Compound & Method & Result \\
\hline
InOCl/PdS$_2$ vdW heterojunction & r²SCAN+rVV10 & binding energy 10.3 meV/Å²; spacing 3.23 Å; interface dipole -0.0350 eV \\
BAs(111)B/K$_3$P(10$\bar{1}$0) stack & r²SCAN+rVV10 with HSE06 band edges & valence offset (film less substrate) 0.530 eV; conduction offset (film less substrate) 1.41 eV \\